Simulation summary

Task: estimate the BLYP result for an Al atom occupying a Ge lattice site in double perovskite MgLa$_2$GeO$_6$ (1/4 substitution).
Answer: net spin moment of the cell 0.946 μB and largest spin moment on one atom 0.062 μB